Calculated properties

Formula; Space group; Case; Theory; Specific surface energy [J/m2]
Ta-Nb-Cu-Al compound TaNbCu2Al2; Amm2; (101) facet; DFT (r2SCAN); 2.43
ordered GaSb0.125As0.875(100) slab; F-43m; -; DFT (r2SCAN); 0.88
Na2HgGeTe4; I-42m; (211) surface; DFT (r2SCAN); 0.25
Mo-Cr compound Mo5Cr11; Pm; (11-1) facet, no spin; DFT (LDA); 3.50